Task: estimate the HSE06 result for SrCa(O2)2 (space group P2/c).
Answer: theoretical band gap E_g 5.31 eV

Task: estimate the r2SCAN+rVV10 result for NaTaTe2 (space group P2_1/m).
Answer: theoretical band gap E_g 0.00 eV

Task: estimate the HSE06 result for Nb2O5 (space group C2/c).
Answer: theoretical band gap E_g 3.76 eV
Experimentally, Nb2O5 (phase not stated) has a band gap of 3.49 eV (approximate).

Task: estimate the r2SCAN+rVV10 result for Pr2Os2I (space group P63/mmc) (remark: 4f levels left out).
Answer: theoretical band gap E_g 0.00 eV

Task: estimate the r2SCAN result for Ta2Ir2GaAs (space group I-42d).
Answer: theoretical band gap E_g 1.00 eV

Q: What does HSE06 with spin-orbit coupling give for Cs2PbS3 (space group C2/m)?
A: The theoretical band gap E_g is 2.53 eV.

Task: estimate the r2SCAN result for PrNi5 (space group P6/mmm) (remark: 4f levels left out).
Answer: theoretical band gap E_g 0.00 eV
Experiment gives PrNi5 (P6/mmm) a band gap of 0 eV (hexagonal, a metal, no gap).

Q: What does HSE06 give for Cu2MgSiSe3S (space group Cm)?
A: The theoretical band gap E_g is 2.22 eV.

Q: What does r2SCAN+rVV10 give for CdIn4Sb4S (space group R3m)?
A: The theoretical band gap E_g is 0.00 eV.

Q: What does HSE06 give for SrHfN2 (space group P4/nmm)?
A: The theoretical band gap E_g is 2.60 eV.

Task: estimate the PBEsol result for Zn3Re4Si5O6N10 (space group R3m).
Answer: theoretical band gap E_g 2.19 eV

Task: estimate the r2SCAN+rVV10 result for Nb4C3Sb2 (space group P-3m1).
Answer: theoretical band gap E_g 0.00 eV

Q: What does r2SCAN give for KNb2Ni8Bi2 (space group I4/mmm)?
A: The theoretical band gap E_g is 0.00 eV.

Task: estimate the r2SCAN result for Fe2Co3Si (space group P-3m1).
Answer: theoretical band gap E_g 0.00 eV

Q: What does HSE06 give for CuBSeS (space group Pna21)?
A: The theoretical band gap E_g is 2.78 eV.

Task: estimate the r2SCAN result for HfZrO4 (space group C2/m).
Answer: theoretical band gap E_g 4.69 eV

Q: What does PBEsol give for Hf3Re3N (space group Fd-3m)?
A: The theoretical band gap E_g is 0.00 eV.

Q: What does HSE06 give for Co3Zn2Ga3 (space group C2/m)?
A: The theoretical band gap E_g is 0.00 eV.

Q: What does HSE06 give for B9C3N8 (space group C2/m)?
A: The theoretical band gap E_g is 1.18 eV.

Task: estimate the r2SCAN result for ScHfFe4 (space group P6_3mc).
Answer: theoretical band gap E_g 0.00 eV

Task: estimate the r2SCAN0 result for Sr7Pt7GaAlF48 (space group P1).
Answer: theoretical band gap E_g 5.19 eV

Task: estimate the r2SCANh result for Ba6SrCuSn8O24 (space group Pmm2).
Answer: theoretical band gap E_g 2.46 eV

Q: What does r2SCAN+rVV10 give for Mg2Ga4O2S5Cl2 (space group P-3m1)?
A: The theoretical band gap E_g is 0.72 eV.

Q: What does r2SCAN give for YTiGe (space group P4/nmm)?
A: The theoretical band gap E_g is 0.00 eV.